{"formula": "amorphous ternary oxide containing indium and gallium in a mole ratio of 1 to 1", "case": "nearest metal to an H on metal at an O vacancy holding one H (charge +1)", "xc": "HSE06 on r2SCAN geometries", "remark": "such values missed their lab check, which had only other elements; a learned potential made the glass; some sites include a lasting rearrangement of the glass", "absolute value of C_Q(¹¹⁵In), averaged over 4 In-occupied sites [MHz]": 251, "lowest absolute value of C_Q(¹¹⁵In) across 4 sites occupied by indium [MHz]": 212, "max. absolute ¹¹⁵In QCC (C_Q, 4 In sites) [MHz]": 298, "SD (1σ) of abs(C_Q) for ¹¹⁵In over 4 In sites [MHz]": 38}
{"formula": "am-In2O3", "case": "metal with a share of the trapped electrons at an O vacancy (charge 0)", "xc": "HSE06 on r2SCAN geometries", "remark": "such values missed their lab check, which had only other elements; a learned potential made the glass; most sites may ionize in a larger cell; some sites aren't minima in HSE06; some sites include a lasting rearrangement of the glass", "absolute value of C_Q(¹¹⁵In), averaged over 21 In-occupied sites [MHz]": 217, "lowest absolute value of C_Q(¹¹⁵In) across 21 sites occupied by indium [MHz]": 86, "max. absolute ¹¹⁵In QCC (C_Q, 21 In sites) [MHz]": 406, "SD (1σ) of abs(C_Q) for ¹¹⁵In over 21 In sites [MHz]": 73, "¹¹⁵In C_Q magnitude (mean of the 4 sites with 3 O neighbors) [MHz]": 280, "¹¹⁵In C_Q magnitude (mean of the 11 sites with 4 O neighbors) [MHz]": 200}
{"formula": "amorphous ternary oxide containing indium and zinc in a mole ratio of 1 to 2", "case": "metal with a share of the trapped electrons at an O vacancy (charge 0)", "xc": "r2SCAN meta-GGA", "remark": "such values missed their lab check, which had only other elements; a learned potential made the glass; some sites may ionize in a larger cell; some sites aren't minima in HSE06; some sites include a lasting rearrangement of the glass", "absolute value of C_Q(¹¹⁵In), averaged over 10 In-occupied sites [MHz]": 241, "lowest absolute value of C_Q(¹¹⁵In) across 10 sites occupied by indium [MHz]": 48, "max. absolute ¹¹⁵In QCC (C_Q, 10 In sites) [MHz]": 459, "SD (1σ) of abs(C_Q) for ¹¹⁵In over 10 In sites [MHz]": 116, "¹¹⁵In C_Q magnitude (mean of the 4 sites with 3 O neighbors) [MHz]": 318, "¹¹⁵In C_Q magnitude (mean of the 3 sites with 4 O neighbors) [MHz]": 237}
{"formula": "a-In–Ga–Zn–O with cation ratio In:Ga:Zn = 3:1:2", "case": "metal with a share of the trapped electrons at an O vacancy (charge 0)", "xc": "HSE06 on r2SCAN geometries", "remark": "such values missed their lab check, which had only other elements; a learned potential made the glass; some sites may ionize in a larger cell; some sites include a lasting rearrangement of the glass", "¹¹⁵In C_Q magnitude (mean of the 7 sites with 5 O neighbors) [MHz]": 160}
{"formula": "a-InGaZnO4 (low density, 4.75 g/cc)", "case": "metal with a share of the trapped electrons at interstitial H (charge -1; with two electrons trapped on metals)", "xc": "LAK on r2SCAN geometries", "remark": "such values missed their lab check, which had only other elements; a learned potential made the glass; some sites may ionize in a larger cell; some sites include a lasting rearrangement of the glass; most sites are probably less stable than at charge +1", "absolute value of C_Q(¹¹⁵In), averaged over 32 In-occupied sites [MHz]": 315, "lowest absolute value of C_Q(¹¹⁵In) across 32 sites occupied by indium [MHz]": 154, "max. absolute ¹¹⁵In QCC (C_Q, 32 In sites) [MHz]": 487, "SD (1σ) of abs(C_Q) for ¹¹⁵In over 32 In sites [MHz]": 82, "¹¹⁵In C_Q magnitude (mean of the 6 sites with 2 O neighbors) [MHz]": 361, "¹¹⁵In C_Q magnitude (mean of the 17 sites with 3 O neighbors) [MHz]": 323}
{"formula": "a-In–Ga–Zn–O with cation ratio In:Ga:Zn = 1:1:2", "case": "metal with a share of the trapped electrons at interstitial H (charge -1; with two electrons trapped on metals)", "xc": "LAK on r2SCAN geometries", "remark": "such values missed their lab check, which had only other elements; a learned potential made the glass; some sites may ionize in a larger cell; some sites aren't minima in HSE06; most sites include a lasting rearrangement of the glass; most sites are probably less stable than at charge +1", "¹¹⁵In C_Q magnitude (mean of the 3 sites with 5 O neighbors) [MHz]": 187}
{"formula": "amorphous In-Ga-Zn oxide (In:Ga:Zn = 3:1:1)", "case": "metal with a share of the trapped electrons at an O vacancy holding one H (charge -1; with two electrons trapped on metals)", "xc": "LAK on r2SCAN geometries", "remark": "such values missed their lab check, which had only other elements; a learned potential made the glass; most sites may ionize in a larger cell; some sites include a lasting rearrangement of the glass; most sites are probably less stable than at charge +1", "absolute value of C_Q(¹¹⁵In), averaged over 10 In-occupied sites [MHz]": 256, "lowest absolute value of C_Q(¹¹⁵In) across 10 sites occupied by indium [MHz]": 181, "max. absolute ¹¹⁵In QCC (C_Q, 10 In sites) [MHz]": 329, "SD (1σ) of abs(C_Q) for ¹¹⁵In over 10 In sites [MHz]": 46}